First-principles data

With DFT (r2SCAN), we obtain for an In atom (with a share of the trapped electrons; neighbours O at 2.08, 2.11, 2.29 and 2.32 Å; nearest metal In at 2.84 Å; 2.73 Å from the defect) at interstitial H (charge -1; as a hydroxyl; nearest metals In at 2.6 Å, In at 2.6 Å, In at 2.7 Å, Ga at 2.8 Å and Ga at 2.9 Å) in amorphous InGaO_x (In/Ga = 3/1) (remark: not checked against measurements; a learned potential made the glass; it may ionize in a larger cell; metals trap two of the electrons, and in HSE06 such forms are almost never as stable as charge +1; without the cell's charged background, about 0.2 eV higher per unit of positive charge; with the core hole its sign may differ) an initial-state In 1s binding-energy shift (relative to its element's mean in the defect-free film) of 0.53 eV and an initial-state In 1s binding-energy shift (relative to the same atom without the defect) of 0.36 eV.

With ωB97M-V//ωB97X-D3(BJ), we obtain for gaseous ZnMe(SMe) (name: (methanethiolato)(methyl)zinc) (remark: not checked against measurements) a vertical ionization energy of 8.70 eV and an adiabatic ionization energy of 8.54 eV.